Simulation summary

r2SCAN+rVV10 gives a C atom (in C7H9Ru; bonded to 3 C and Ru) of the adsorbed product of the step O-H* + Ru(EtCp)(dmpd) → O-Ru(EtCp)* + Hdmpd (dmpd = 2,4-dimethylpentadienyl) on silanol-terminated SiO2 (α-cristobalite, (101) face) with 4.9 single ≡Si–OH sites per nm² (coverage 0.61 per nm²) (remark: the product may have lower forms) a length of the shortest carbon–carbon bond of 1.43 angstrom, a longest C-C bond distance of 1.49 angstrom, a bond distance R(C–Ru) of 2.08 angstrom and a height above the topmost non-hydrogen atom of the adsorbate-free surface of 2.6 angstrom. r2SCAN+rVV10 predicts that a C atom (in C6H10; bonded to 2 C, and to Si of the surface; one of 2 alike) of reacted 3-hexyne (inserted into a surface Si-Si bond) on OH/H-terminated Si(100)-(2×1) (one of each per dimer, all OH on the same side of the dimer row) (coverage 0.85 per nm²) (remark: other products may be lower) has a length of the shortest carbon–carbon bond of 1.35 angstrom, a longest C-C bond distance of 1.52 angstrom, an adsorbate–substrate bond distance d(C–Si) of 1.90 angstrom and a height above the topmost non-hydrogen atom of the adsorbate-free surface of 0.1 angstrom. r2SCAN+rVV10 gives a C atom (in C8H13Pt; bonded to 3 C and Pt) of the adsorbed product of the step Pt(MeCp)Me3 → Pt(MeCp)Me2* + Me* on O-precovered Ru(0001) (0.25 ML, hcp sites, 2×2) (coverage 0.99 per nm²) (remark: the product may have lower forms) a length of the shortest carbon–carbon bond of 1.42 angstrom, a longest C-C bond distance of 1.49 angstrom, a bond distance R(C–Pt) of 2.43 angstrom and a height above the topmost non-hydrogen atom of the adsorbate-free surface of 3.3 angstrom.